First-principles data

| Crystal | Case | Functional | Shortest Cl_ads–Ti_surf bond distance [angstrom] | Shortest C_ads–Ti_surf bond distance [angstrom] | Shortest Al_ads–C_surf bond distance [angstrom] | Largest change in aluminum-chlorine bond length on adsorption [angstrom] | Largest change in aluminum-carbon bond length on adsorption [angstrom] |
|---|---|---|---|---|---|---|---|
| bare TiC(100) with adsorbed AlMe2Cl | adsorbed as the whole molecule, 0.82 per square nanometre | r2SCAN+rVV10 | 2.63 | 2.63 | 2.06 | 0.111 | 0.057 |